First-principles data

crystal & symmetry & system & method & remark & result \\
\hline
GaBaSi & No. 187 & - & WC & - & average DOS within approximately ±0.4 eV of the Fermi level 0.488 states/eV per atom \\
BaWO3 & Pm-3m & - & HSE06 & - & average DOS within approximately ±0.4 eV of the Fermi level 0.279 states/eV per atom \\
NbCaO3 & No. 74 & - & TM & - & average DOS within approximately ±0.4 eV of the Fermi level 0.342 states/eV per atom \\
CdZnSrGeSi & No. 5 & - & r2SCAN & - & average DOS within approximately ±0.4 eV of the Fermi level 0.211 states/eV per atom; frequency of the highest optical mode at Γ in the computed cell 342.3 1/cm \\
CrMo3Ru2 & R-3m & - & PBEsol & - & average DOS within approximately ±0.4 eV of the Fermi level 0.767 states/eV per atom; G_Hill 113.2 GPa; polycrystalline Young's modulus (Hill) 297.5 GPa; frequency of the highest optical mode at Γ in the computed cell 398.1 1/cm; mixing enthalpy with respect to Fd-3m Cr2Ru and Fd-3m Mo2Ru 17.75 meV per atom; Poisson's ratio ν_H in the Hill approximation 0.315 \\
Cr3Si-type RhNb3 & - & - & optPBE-vdW & - & average DOS within approximately ±0.4 eV of the Fermi level 0.964 states/eV per atom \\
Ti3HfZr2O2 & No. 44 & - & r2SCAN & - & average DOS within approximately ±0.4 eV of the Fermi level 0.531 states/eV per atom; frequency of the highest optical mode at Γ in the computed cell 541.5 1/cm; mixing enthalpy with respect to Cmmm ZrTi2O and Cmmm ZrHf2O 11.14 meV per atom \\
In3CrNb2Hf6 & No. 65 & - & PBEsol & - & average DOS within approximately ±0.4 eV of the Fermi level 0.873 states/eV per atom \\
Fe3S4 & No. 227 & under 5 GPa pressure & LDA & - & average DOS within approximately ±0.4 eV of the Fermi level 1.206 states/eV per atom; maximum local spin moment 0.000 μ_B \\
Ag2Pd4Sr3Ba & No. 5 & - & PBEsol & - & average DOS within approximately ±0.4 eV of the Fermi level 0.390 states/eV per atom; G_Hill 22.87 GPa; polycrystalline Young's modulus (Hill) 60.93 GPa; frequency of the highest optical mode at Γ in the computed cell 165.6 1/cm; mixing enthalpy with respect to Immm Sr2Pd2Ag and Immm Ba2Pd2Ag 2.259 meV per atom; Poisson's ratio ν_H in the Hill approximation 0.332 \\
Cu2Ag3 & No. 69 & - & BEEF-vdW & - & average DOS within approximately ±0.4 eV of the Fermi level 0.279 states/eV per atom \\
Sn3Pd2Mg2Sr2Ge & No. 5 & - & r2SCAN & - & average DOS within approximately ±0.4 eV of the Fermi level 0.392 states/eV per atom; frequency of the highest optical mode at Γ in the computed cell 289.8 1/cm; mixing enthalpy with respect to I-4m2 SrMgPdGe2 and I-4m2 SrMgPdSn2 -1.408 meV per atom \\
ScNi2Si2 & I4/mmm & on the lattice of EuNi2Si2 & r2SCAN & - & average DOS within approximately ±0.4 eV of the Fermi level 0.674 states/eV per atom; frequency of the highest optical mode at Γ in the computed cell 363.9 1/cm \\
In3MgO & No. 221 & - & BEEF-vdW & - & average DOS within approximately ±0.4 eV of the Fermi level 0.462 states/eV per atom; frequency of the highest optical mode at Γ in the computed cell 227.9 1/cm \\
BaPb3-type Al3Y & - & - & PBEsol & - & average DOS within approximately ±0.4 eV of the Fermi level 0.343 states/eV per atom; E − E(P63/mmc) -3.30 meV per atom \\
antiperovskite InLa3C & - & - & LDA & - & average DOS within approximately ±0.4 eV of the Fermi level 0.714 states/eV per atom \\
Cu3SrBa2O6 & No. 12 & (100) biaxial strain, ε = +2.4% & PBEsol & doubtful: the average over energy may be far from the value at the Fermi level itself, and can even change the other way & average DOS within approximately ±0.4 eV of the Fermi level 0.338 states/eV per atom \\
Pd5CuV2 & No. 139 & - & r2SCAN & - & average DOS within approximately ±0.4 eV of the Fermi level 0.844 states/eV per atom; frequency of the highest optical mode at Γ in the computed cell 276.1 1/cm; mixing enthalpy with respect to P4/mmm VCu3 and P4/mmm VPd3 -35.70 meV per atom \\
OsMn2C6As6 & No. 162 & - & LDA & - & average DOS within approximately ±0.4 eV of the Fermi level 0.388 states/eV per atom; spin polarisation near the Fermi level -29.95 %; maximum local spin moment 3.955 μ_B \\
Pd2ZnSi2 & No. 12 & - & PBEsol & - & average DOS within approximately ±0.4 eV of the Fermi level 0.306 states/eV per atom; frequency of the highest optical mode at Γ in the computed cell 399.0 1/cm \\
HfSi6C2Ge5 & R3m & - & N12 & - & average DOS within approximately ±0.4 eV of the Fermi level 0.141 states/eV per atom \\
Mn4Fe & No. 87 & under 12 GPa pressure & optB86b-vdW & - & average DOS within approximately ±0.4 eV of the Fermi level 1.300 states/eV per atom; maximum local spin moment 0.919 μ_B \\
InNi2Sc & No. 71 & - & HSE06 & - & average DOS within approximately ±0.4 eV of the Fermi level 0.469 states/eV per atom \\
In2Au4YLa5 & No. 107 & constrained to the La5YAu4Ag2 lattice & HSE06 & doubtful: the average over energy may be far from the value at the Fermi level itself, and can even change the other way & average DOS within approximately ±0.4 eV of the Fermi level 0.645 states/eV per atom \\
CGe8Si3 & No. 156 & - & GFN1-xTB (tight binding) & - & average DOS within approximately ±0.4 eV of the Fermi level 0.119 states/eV per atom \\
PtMoO4 & No. 109 & - & AM05 & - & average DOS within approximately ±0.4 eV of the Fermi level 0.588 states/eV per atom \\
Cu3MnNi4 & No. 42 & - & r2SCAN & - & average DOS within approximately ±0.4 eV of the Fermi level 0.754 states/eV per atom; spin polarisation near the Fermi level -55.87 %; frequency of the highest optical mode at Γ in the computed cell 285.7 1/cm; maximum local spin moment 3.772 μ_B \\
Al3Cu6SrBa2 & No. 12 & - & HSE06 & doubtful: the k-mesh, or the interpolation on it, may be too coarse & average DOS within approximately ±0.4 eV of the Fermi level 0.481 states/eV per atom \\
CoRuZrSc & No. 99 & - & HSE06 & - & average DOS within approximately ±0.4 eV of the Fermi level 0.311 states/eV per atom \\
InZrMg2 & No. 12 & - & r2SCAN+SOC & - & average DOS within approximately ±0.4 eV of the Fermi level 0.441 states/eV per atom \\
Pt2Ta2HfS10 & No. 12 & biaxially strained by +1.5% in the (100) plane, cell otherwise fixed & TM & - & average DOS within approximately ±0.4 eV of the Fermi level 0.318 states/eV per atom \\
NbW & No. 11 & - & r2SCAN & - & average DOS within approximately ±0.4 eV of the Fermi level 0.712 states/eV per atom; frequency of the highest optical mode at Γ in the computed cell 266.5 1/cm \\